DFT results

Within r2SCAN, Ga5As3Te3 (space group Pmm2) is found to have a density of 5.42 g/cm³, an energy relative to the most stable decomposition products of 18 meV/atom and an E_coh of 3.10 eV per atom.
Ti2Si (space group I4/mcm) was studied in PBEsol, where its density equals 4.53 g/cm³, its energy relative to the most stable decomposition products equals 8 meV/atom and its density of states at the Fermi level equals 0.47 per eV per atom.
Within r²SCAN+rVV10, BiICl2 (space group C2/m) is found to have a density of 4.79 g/cm³, an energy relative to the most stable decomposition products of 24 meV/atom and an E_coh of 2.62 eV per atom.
Pb2Zr3S8 (space group C2/m) was studied in r2SCAN, where its density equals 4.71 g/cm³, its energy relative to the most stable decomposition products equals 24 meV/atom and its E_coh equals 5.00 eV per atom.
Within r2SCAN, Zr2TiO6 (space group P4_2/mnm) is found to have a density of 5.01 g/cm³, an energy relative to the most stable decomposition products of 66 meV/atom and an E_coh of 7.22 eV per atom.
Within r2SCAN, PtHf12Sn3O32 (space group C2) is found to have a density of 9.16 g/cm³, an energy relative to the most stable decomposition products of 44 meV/atom and an E_coh of 7.00 eV per atom.
FeZr23N12 (space group Pmm2) was studied in r2SCAN, where its density equals 6.72 g/cm³, its energy relative to the most stable decomposition products equals 76 meV/atom, its E_coh equals 6.66 eV per atom and its density of states at the Fermi level equals 0.42 per eV per atom.
Within HSE06, Cu3FeS4 (space group I-42m) is found to have a density of 4.28 g/cm³ and an energy relative to the most stable decomposition products of 86 meV/atom. In the lab, Cu3FeS4 (idaite) shows a density of 4.2 g/cm³ (specific gravity).